Simulation summary

crystal	space group	case	measured	functional	remark	result
ordered GeS₀.₅Te₀.₅	No. 59	-	-	PBEsol	-	average volume per atom 22.6 A^3/atom
AgCuAl	No. 156	+2.25% shear deformation between [11̄00] and [112̄0]	-	PBEsol	-	Fermi velocity averaged over the Fermi surface 9.333 10⁵ m/s; elastic strain energy 0.946 meV/atom; shear stress σs 0.936 GPa
ordered Hf₀.₅Ti₀.₅Se₂	No. 7	-	-	PBE	-	directional harmonic mean hole mass ⟨1/mh*⟩⁻¹ 0.334 m_e
MnFe2Pd4Ni5	Pmm2	+2.4% biaxial strain in the (100) plane	-	r2SCAN	-	near-Fermi-level density of states (DOS, window half-width ≈ 0.4 eV) 0.566 states/eV per atom; spin polarization ratio near the Fermi energy -49.60 %; highest spin magnetic moment among all atomic sites 3.972 μ_B
LiAlO₂	No. 194	in the LiGaO₂ lattice	-	vdW-DF-C09	-	calculated direct band gap 3.267 eV
SnCdSSe	R3m	on the lattice of SnGeSSe	-	PBEsol	-	calculated Eg 0.00 eV
LiHfZr₂	No. 25	-	-	PBEsol	-	lattice constant a 3.016 Å; b 5.047 Å; unit cell dimension c 5.498 Å; density ρ 7.299 g/cc; average nearest-neighbor distance 3.016 Å; shortest Li–X distance (X in the first shell) 3.016 Å
InGaAl₂N₄	No. 111	-	-	PBE	without LO-TO splitting	highest Γ-point phonon frequency 653 1/cm
CdZn3S4	P3m1	-	-	PET-MAD-S 1.6 (machine-learned potential)	-	bulk modulus B 70 GPa
ordered Si₀.₅Ge₀.₅	No. 51	(100) plane strained biaxially by -2%	Si0.5Ge0.5 (alloy, amorphous): optical gap = 1.43 eV (film, hydrogenated a-Si,Ge:H, about 50 at.% Ge, magnetron sputtered, Tauc plot)	GFN1-xTB (tight binding)	-	calculated Eg 0.00 eV
YGaAl2O6	R32	-	-	PBE	-	average volume per atom 10.0 A^3/atom
Rb₃NaLi₄S₄	No. 215	-	-	r2SCAN	-	calculated direct band gap 2.708 eV